Calculated properties

Electrons as charge carriers in Sn3As2S6 (space group P-3, trigonal) was studied in HSE06 + spin-orbit coupling, where its Seebeck coefficient (1e+18 cm⁻³ doping, 300 K) equals -627 μV K⁻¹, its Seebeck coefficient (1e+19 cm⁻³ doping, 300 K) equals -430 μV K⁻¹, its Seebeck coefficient (1e+20 cm⁻³ doping, 300 K) equals -241 μV K⁻¹ and its Seebeck coefficient (1e+21 cm⁻³ doping, 300 K) equals -87 μV K⁻¹.

Within HSE06 + spin-orbit coupling, electrons as charge carriers in gallium telluride Ga2Te3 (space group Imm2, orthorhombic) is found to have a Seebeck coefficient (1e+18 cm⁻³ doping, 300 K) of -477 μV K⁻¹, a Seebeck coefficient (1e+19 cm⁻³ doping, 300 K) of -284 μV K⁻¹, a Seebeck coefficient (1e+20 cm⁻³ doping, 300 K) of -121 μV K⁻¹ and a Seebeck coefficient (1e+21 cm⁻³ doping, 300 K) of -46 μV K⁻¹.

Within r2SCAN + spin-orbit coupling, electrons as charge carriers in LaB2C2 (space group P4/mbm, tetragonal) (remark: The undoped crystal's own electrons and holes change the coefficient by 10 μV/K or more up to 10²¹ per cm³ at 300 K, up to 10²¹ at 600 K and up to 10²¹ at 900 K, and the second set's often at heavier doping and lower temperature too. Those values hang on the overlap, and on giving electrons and holes the same relaxation time. r2SCAN can close a real gap) is found to have a Seebeck coefficient (1e+18 cm⁻³ doping, 300 K) of -4 μV K⁻¹, a Seebeck coefficient (1e+19 cm⁻³ doping, 300 K) of -4 μV K⁻¹, a Seebeck coefficient (1e+20 cm⁻³ doping, 300 K) of -4 μV K⁻¹ and a Seebeck coefficient (1e+21 cm⁻³ doping, 300 K) of -4 μV K⁻¹.

Within HSE06 + spin-orbit coupling, holes in C8HCsN4O2 (space group P-1, triclinic) is found to have a Seebeck coefficient (1e+18 cm⁻³ doping, 300 K) of 682 μV K⁻¹, a Seebeck coefficient (1e+19 cm⁻³ doping, 300 K) of 484 μV K⁻¹, a Seebeck coefficient (1e+20 cm⁻³ doping, 300 K) of 287 μV K⁻¹ and a Seebeck coefficient (1e+21 cm⁻³ doping, 300 K) of 102 μV K⁻¹.